At the r2SCAN level, cubic BiMg2O4 (Fd-3m) shows a K0 of 134 GPa.

According to r²SCAN+rVV10, monoclinic CsBaGaSnTe4 (P2_1/c) has a K0 of 20 GPa.

At the r²SCAN+rVV10 level, rhombohedral K2BaMo2O8 (R3m) shows a K0 of 52 GPa.

At the r2SCAN level, HfMo (Pm-3m) shows a K0 of 168 GPa.